Q: What does DFT-PBE give for cubic Al3Ni(111) surface (Pm-3m, #221) (8.9 Å slab)?
A: The work function φ is 4.13 eV.

Task: estimate the DFT-PBE result for the neutral hydrogen self-interstitial (H_i) in tetragonal Mg2AsH (P4/mmm, #123) (32-atom cell, chemical potentials of the pure elements) (remark: doubtful: it includes the strain energy of another functional's geometry).
Answer: defect formation energy 1.99 eV

Task: estimate the DFT-PBEsol result for the (110) surface of rock-salt YSb (Fm-3m) (6.5 Å film).
Answer: avg. NN distance rNN 3.011 Å, height difference between the highest and lowest nuclei in the film 4.621 Å and shortest interatomic distance d_min 2.955 Å

Task: estimate the DFT-PBE result for orthorhombic PdPt5Ge3(010) surface (Amm2, #38) (11.6 Å slab).
Answer: DOS near EF (about ±0.2 eV) 0.335 states/eV per atom